Calculated properties

Within DFT (r2SCAN), KLiPa2S5 in I4/mcm is found to have an avg. Bader charge (K) of 0.84 e, an avg. Bader charge (Li) of 0.88 e, an avg. Bader charge (Pa) of 2.18 e and an avg. Bader charge (S) of -1.21 e. Sr2Pb2YCu3O8 in Pmna was studied in r2SCAN shifted to the HSE06 gap, where its real part of the refractive index for E ∥ a at 589 nm equals 2.69, its refractive index for 589 nm light polarised parallel to the b-axis equals 2.43 and its c-axis refractive index at 589 nm equals 2.68. NbFe2B4 in Immm was studied in DFT (r2SCAN), where its 4d-projected electron count per Nb site in the occupied bands equals 4.1, its Nb 4d-band center vs. EF (occupied states) equals -4.40 eV, its 3d-projected electron count per Fe site in the occupied bands equals 6.7, its Fe 3d-band center vs. EF (occupied states) equals -2.72 eV, its 2p-projected electron count per B site in the occupied bands equals 2.6 and its B 2p-band center vs. EF (occupied states) equals -5.41 eV. Within DFT (r2SCAN), NpIr2 in Fd-3m is found to have an Ir–Ir nearest-neighbor distance of 2.68 Å and a dNN(Np–Ir) of 3.14 Å.